DFT results

## MoW6Al in R-3m
MS1 results
mean density of states in a window of roughly ±0.2 eV centred on EF: 0.534 states/eV per atom

## Zr6PdSe2 in P-62m, under 15 GPa pressure
r²SCAN+SOC results
mean density of states in a window of roughly ±0.2 eV centred on EF: 0.476 states/eV per atom

## InAlSb2 in P63mc, fixed GaAlSb2 cell
r²SCAN+D3(BJ) results
mean density of states in a window of roughly ±0.2 eV centred on EF: 0.283 states/eV per atom

## YCrCo6 in P4/mmm
LDA results
mean density of states in a window of roughly ±0.2 eV centred on EF: 1.234 states/eV per atom
spin polarisation of the electronic states near the Fermi level: -5.54 %
highest spin moment of any atom: 0.225 μ_B

## Cu3AuMg6 in Amm2
PBEsol results
mean density of states in a window of roughly ±0.2 eV centred on EF: 0.285 states/eV per atom

## Zr3In2Ga in P4/mmm, uniaxial strain ∥ [100]: -2.25%, transverse dimensions constant
PBEsol results
mean density of states in a window of roughly ±0.2 eV centred on EF: 0.727 states/eV per atom
strain energy: 6.148 meV per atom
uniaxial stress (tension positive): -4.282 GPa

## CoNi2InSb in P-6m2, ε_[1-100] = -1.5%, uniaxial
PBEsol results
mean density of states in a window of roughly ±0.2 eV centred on EF: 0.879 states/eV per atom
strain energy: 1.558 meV per atom
uniaxial stress (tension positive): -2.255 GPa

## Co2NiPtAl4 in Pmm2
HISS results
mean density of states in a window of roughly ±0.2 eV centred on EF: 0.199 states/eV per atom
spin polarisation of the electronic states near the Fermi level: 2.65 %
highest spin moment of any atom: 1.429 μ_B